Computed values

RbPbNbSe₄ (No. 11) was studied in r²SCAN+rVV10, where its mean Rb Bader volume equals 29.0 Å^3, its mean Pb Bader volume equals 25.9 Å^3, its mean Nb Bader volume equals 15.5 Å^3 and its mean Se Bader volume equals 38.6 Å^3.
Within r2SCAN, LaMgNiZn₂ (No. 44) is found to have a mean La Bader volume of 22.9 Å^3, a mean Mg Bader volume of 7.0 Å^3, a mean Ni Bader volume of 21.6 Å^3 and a mean Zn Bader volume of 22.8 Å^3.